Calculated properties

r2SCAN+U gives titanium vanadium oxide (Ti3V2O9) (C2/c) a mean linear CTE at room temperature (r2SCAN+U, full QHA) of 6.9 ×10⁻⁶ K⁻¹ and a r²SCAN+U fraction of the positive part of CTE(300 K) compensated by modes with γ_i < 0 of 1 %. r2SCAN+U predicts that Ni2IO6 (C2) has a mean linear CTE at room temperature (r2SCAN+U, full QHA) of 9.2 ×10⁻⁶ K⁻¹, a r²SCAN+U fraction of the positive part of CTE(300 K) compensated by modes with γ_i < 0 of 0.00 % and a Young's modulus times the square of the r2SCAN+U mean linear thermal expansion coefficient at room temperature of 14.1 J/(m³ K²). r2SCAN+U gives wolframite-type MnMoO4 (P2/c) a mean linear CTE at room temperature (r2SCAN+U, full QHA) of 9.6 ×10⁻⁶ K⁻¹ and a r²SCAN+U fraction of the positive part of CTE(300 K) compensated by modes with γ_i < 0 of 0.00 %. r2SCAN+U predicts that VO2 (C2) has a mean linear CTE at room temperature (r2SCAN+U, full QHA) of 1.3 ×10⁻⁶ K⁻¹ and a r²SCAN+U fraction of the positive part of CTE(300 K) compensated by modes with γ_i < 0 of 50 %. Measurements on VO2 (monoclinic, low-temperature, P21/c) find a linear thermal expansion coefficient of 6.4 10⁻⁶/K (290 to 335 K, average over directions). r2SCAN+U predicts that magnesium nickel oxide (MgNi4O8) (R-3m) has a mean linear CTE at room temperature (r2SCAN+U, full QHA) of 6.9 ×10⁻⁶ K⁻¹ and a r²SCAN+U fraction of the positive part of CTE(300 K) compensated by modes with γ_i < 0 of 0.00 %. r2SCAN+U gives Cr4SiSe8 (F-43m) a mean linear CTE at room temperature (r2SCAN+U, full QHA) of 11.7 ×10⁻⁶ K⁻¹ and a r²SCAN+U fraction of the positive part of CTE(300 K) compensated by modes with γ_i < 0 of 0.00 %.